TiNbAl2 in Cmmm | WC | computed band gap: 0.00 eV